DFT results

At the r2SCAN meta-GGA level, Heusler AlCu$_{2}$Hf in Fm$\bar{3}$m shows a hyperbolic window width ΔE of 0.00 eV, a CIELAB chroma of 15, a lightness L* of 75.2, a red–green coordinate a* of 2, a colour coordinate b* of 15 and a minimum plasma energy over polarizations of 5.82 eV.